Calculated properties

r²SCAN run on low-density a-InGaZnO4 (ρ = 5.53 g/cm³), O atom (bonded to 1 Ga and 3 Zn; 2.73 Å from the defect) at an O vacancy holding two H (charge 0; as two H on metals; the missing O was bonded to 1 In, 1 Ga and 1 Zn; nearest metals Zn at 2.6 Å, In at 2.6 Å, Ga at 2.7 Å, Zn at 2.9 Å and Zn at 3.2 Å) (remark: such values missed their lab check; a learned potential made the glass) finished: ¹⁷O C_Q = -1.98 MHz, quadrupole asymmetry parameter η = 0.46